{"formula": "unsupported 6-cation-layer ZrO₂ (100) slab cleaved from the monoclinic P21/c phase", "case": "3 H₂O adsorbed on each surface per 28 Å² cell", "xc": "HSE06 on r2SCAN+rVV10 geometries", "remark": "not checked against measurements", "E − E_ref (ref.: bulk monoclinic P21/c with isolated H₂O at 0 K) [meV per cation]": -71.9}
{"formula": "unsupported 5-cation-layer Hf₀.₅Zr₀.₅O₂ (111) slab cleaved from the monoclinic P21/c phase", "case": "6 H₂O adsorbed on each side of the slab per 49 Å² cell, alternating Hf and Zr cation planes", "xc": "LDA on r2SCAN+rVV10 geometries", "remark": "not checked against measurements", "E − E_ref (ref.: bulk monoclinic P21/c with isolated H₂O at 0 K) [meV per cation]": -385.7}
{"formula": "a free-standing (100) film of 6 cation layers cut from monoclinic (P21/c) HfO2", "case": "with 1 H2O taken up on each face per 27 Å² cell", "xc": "r2SCAN+rVV10", "remark": "not checked against measurements", "E − E_ref (ref.: bulk monoclinic P21/c with isolated H₂O at 0 K) [meV per cation]": 273.6}